Calculated properties

At the HSE06 hybrid DFT level, orthorhombic OsSi2 (space group Cmce, no. 64) shows a theoretical least direct gap of 1.56 eV.
According to r2SCAN+rVV10, a (01-18) slab of rhombohedral In3S (space group R-3m, no. 166) has a work function of 4.1 eV.